First-principles data

ordered Cd0.5Hg0.5S0.5Te0.5 (#160), Sb_Te, 1/7 substitution by GGA-PBEsol → substitutional energy 1.29 eV
ScGe2SbS5 (#156), nanosheet, 1L by HSE → theoretical min. direct gap 1.102 eV
MgW, (100) film, about 12 Å thick, with Zn for the outermost Mg by GGA-PBE → mean NN distance 2.657 Å, thickness between the outermost atoms 9.828 Å, distance from a substituted site to the nearest host atom in the film 2.651 Å
ZnIn2Te4 (#121) by GGA-PBEsol → directionally averaged hole effective mass (harmonic mean) 0.158 m₀
TiPtSi2 (#31), (010) surface plane, film 11.3 angstroms in thickness by GGA-PBEsol → mean density of states in a window of roughly ±0.2 eV centred on E_F 0.761 states/eV per atom
NbVO5 (#31) by PET-MAD-S 1.6+D3(BJ) (machine-learned potential) → lowest optical-branch frequency at the BZ center (negative for an imaginary mode) 34.56 cm-1
ordered W0.5Mo0.5Al5 (#149), V_Al^0 (site 5 of 5), periodic cell with 36 atoms by GGA-PBEsol → average outward relaxation of the first-neighbor shell around the defect -0.050 Å, maximum host-atom displacement 0.133 Å
W4S5Te3 (P3m1), Nb substituting for W (site 4 of 4), 1 in 12 by PET-OMat-S+D3(BJ) (machine-learned potential) → substitutional energy -1.17 eV
ordered Sc0.4In0.4Al0.2N (#44), V_Sc^0 (site 2 of 2), periodic cell with 30 atoms by GGA-PBEsol → largest on-site spin moment 0.100 Bohr magnetons
tetradymite-type Sb2SeTe2, nanosheet, 3 layers thick by PBE+D3(BJ) → E_vac − E_CBM 4.39 eV
TiSn3S4TeSe3 (#160) by GGA-PBEsol → atomic volume 24.5 Å3/atom
Ga5Al3As8 (P3m1), neutral As-on-Ga antisite (site 2 of 5), 48-atom cell by r²SCAN → average outward relaxation of the first-neighbor shell around the defect 0.144 Å, maximum host-atom displacement 0.202 Å
TaPO (P21/c), (010) surface, 8.5 Å film by r²SCAN (remark: doubtful: it includes the strain energy of another functional's geometry) → surface energy 1.28 J/m²
ordered Si0.5Ge0.5O2 (#109) by rigid-ion Morse (force field) → atomic volume 8.9 Å3/atom
WMn2B4 (#71), (010) surface plane, film 4.6 angstroms in thickness by GGA-PBE → magnetization M 0.55 μB per atom
TiTaC2 (#166), (11-20) surface plane, film 6.2 angstroms in thickness by GGA-PBEsol → workfunction 4.12 eV